Calculations on a neutral C atom on Si's site in adsorbate-free P-terminated Si(001) surface with 2×1 periodicity (in-plane supercell area 2.36 nm²) with HSE06-D3(BJ)//r2SCAN+rVV10 (remark: r2SCAN+rVV10 missed its lab check) yield a second-layer (first subsurface layer) segregation energy, referenced to the ninth layer, negative if favourable of 1.00 eV, a segregation energy from the ninth to the third atomic layer (between the dimer rows), negative if favourable of 0.92 eV, a ΔE(9→3) under a dimer row, negative when favorable of -1.15 eV, a fourth-layer segregation energy between the dimer rows, referenced to the ninth layer, negative if favourable of 0.52 eV, an energy of the atom in the fourth layer under a dimer row relative to the ninth layer of -0.68 eV and a segregation energy from the ninth to the sixth atomic layer, negative if favourable of -0.03 eV.
With rev-vdW-DF2//r2SCAN+rVV10, we obtain for a neutral As atom on Si's site in adsorbate-free P-terminated Si(001) surface with 2×1 periodicity (in-plane supercell area 2.36 nm²) (remark: r2SCAN+rVV10 missed its lab check) a second-layer (first subsurface layer) segregation energy, referenced to the ninth layer, negative if favourable of -0.04 eV, a segregation energy from the ninth to the third atomic layer (between the dimer rows), negative if favourable of 0.05 eV, a ΔE(9→3) under a dimer row, negative when favorable of -0.12 eV, a fourth-layer segregation energy between the dimer rows, referenced to the ninth layer, negative if favourable of 0.06 eV, an energy of the atom in the fourth layer under a dimer row relative to the ninth layer of -0.03 eV and a segregation energy from the ninth to the sixth atomic layer, negative if favourable of 0.01 eV.
With HSE06-D3(BJ)//r2SCAN+rVV10, we obtain for a neutral Bi atom on Si's site in H-covered Si(001)-2×1 (2.36 nm² cell) (remark: r2SCAN+rVV10 missed its lab check; its electronic state is in doubt) a segregation energy from the ninth atomic layer to the second atomic layer (negative if favourable) of -0.18 eV, a segregation energy from the ninth atomic layer to the third atomic layer (between the dimer rows) (negative if favourable) of -0.14 eV, a segregation energy from the ninth atomic layer to the third atomic layer (under a dimer row) (negative if favourable) of 0.16 eV, a segregation energy from the ninth atomic layer to the fourth atomic layer (between the dimer rows) (negative if favourable) of -0.14 eV, a segregation energy from the ninth atomic layer to the fourth atomic layer (under a dimer row) (negative if favourable) of 0.25 eV and a segregation energy from the ninth atomic layer to the sixth atomic layer (negative if favourable) of 0.00 eV.
Calculations on a neutral N atom on Si's site in unpassivated, adsorbate-free Si(001) surface, 2×1 (in-plane supercell area 2.36 nm²) with r2SCAN+rVV10 (remark: this method missed its lab check; includes a rearrangement of the surface; the dopant has lost some of that site's bonds) yield a second-layer (first subsurface layer) segregation energy, referenced to the ninth layer, negative if favourable of -0.99 eV.
With RPBE//r2SCAN+rVV10, we obtain for a neutral In atom on Si's site in clean Si(001)-2×1, with its top layer of Ge (2.36 nm² cell) (remark: r2SCAN+rVV10 missed its lab check; may include the trapping of the dopant's carrier) a second-layer (first subsurface layer) segregation energy, referenced to the ninth layer, negative if favourable of -1.00 eV, a segregation energy from the ninth to the third atomic layer (between the dimer rows), negative if favourable of -0.55 eV, a ΔE(9→3) under a dimer row, negative when favorable of -0.64 eV, a fourth-layer segregation energy between the dimer rows, referenced to the ninth layer, negative if favourable of -0.42 eV and a segregation energy from the ninth to the sixth atomic layer, negative if favourable of -0.08 eV.
Calculations on a neutral Ge atom on Si's site in adsorbate-free As-terminated Si(001) surface with 2×1 periodicity (in-plane supercell area 2.36 nm²) with HSE06-D3(BJ)//r2SCAN+rVV10 (remark: r2SCAN+rVV10 missed its lab check) yield a second-layer (first subsurface layer) segregation energy, referenced to the ninth layer, negative if favourable of -0.02 eV, a segregation energy from the ninth to the third atomic layer (between the dimer rows), negative if favourable of -0.06 eV, a ΔE(9→3) under a dimer row, negative when favorable of 0.07 eV, a fourth-layer segregation energy between the dimer rows, referenced to the ninth layer, negative if favourable of -0.05 eV, an energy of the atom in the fourth layer under a dimer row relative to the ninth layer of 0.04 eV and a segregation energy from the ninth to the sixth atomic layer, negative if favourable of 0.00 eV.
Calculations on a neutral C atom on Si's site in adsorbate-free Ge-terminated Si(001) surface with 2×1 periodicity (in-plane supercell area 2.36 nm²) with HSE06-D3(BJ)//r2SCAN+rVV10 (remark: r2SCAN+rVV10 missed its lab check) yield a second-layer (first subsurface layer) segregation energy, referenced to the ninth layer, negative if favourable of -0.06 eV, a segregation energy from the ninth to the third atomic layer (between the dimer rows), negative if favourable of 0.21 eV, a ΔE(9→3) under a dimer row, negative when favorable of -0.58 eV, a fourth-layer segregation energy between the dimer rows, referenced to the ninth layer, negative if favourable of 0.17 eV, an energy of the atom in the fourth layer under a dimer row relative to the ninth layer of -0.57 eV and a segregation energy from the ninth to the sixth atomic layer, negative if favourable of -0.06 eV.
Calculations on a neutral N atom on C's site in H-covered diamond(001)-2×1 (in-plane supercell area 1.01 nm²) with RPBE//r2SCAN+rVV10 (remark: r2SCAN+rVV10 missed its lab check; a carrier lies partly on the slab's underside; includes a rearrangement of the surface) yield a second-layer (first subsurface layer) segregation energy, referenced to the ninth layer, negative if favourable of -0.42 eV, a segregation energy from the ninth to the third atomic layer (between the dimer rows), negative if favourable of -0.08 eV, a ΔE(9→3) under a dimer row, negative when favorable of -0.75 eV and a fourth-layer segregation energy between the dimer rows, referenced to the ninth layer, negative if favourable of -0.21 eV.
Calculations on a neutral C atom on Si's site in adsorbate-free As-terminated Si(001) surface with 2×1 periodicity (in-plane supercell area 2.36 nm²) with HSE06-D3(BJ)//r2SCAN+rVV10 (remark: r2SCAN+rVV10 missed its lab check) yield a second-layer (first subsurface layer) segregation energy, referenced to the ninth layer, negative if favourable of 0.68 eV, a segregation energy from the ninth to the third atomic layer (between the dimer rows), negative if favourable of 0.65 eV, a ΔE(9→3) under a dimer row, negative when favorable of -0.96 eV, a fourth-layer segregation energy between the dimer rows, referenced to the ninth layer, negative if favourable of 0.40 eV, an energy of the atom in the fourth layer under a dimer row relative to the ninth layer of -0.58 eV and a segregation energy from the ninth to the sixth atomic layer, negative if favourable of -0.03 eV.